Computed values

At the G0W0+BSE level, MoF6 in No. 229 (pressurized to 6 GPa) shows a binding energy of the lowest direct exciton of 4.097 eV, an energy of the lowest bright exciton of 4.520 eV and a refractive index at 589 nm with excitons of 1.564.

According to HSE06+BSE, Ba6MoW3O18 in No. 146 has a binding energy of the lowest direct exciton of 1.647 eV and a refractive index at 589 nm with excitons of 2.087.

According to HSE06+BSE, YbYO4 in No. 8 has a binding energy of the lowest direct exciton of 2.295 eV and a refractive index at 589 nm with excitons of 2.014.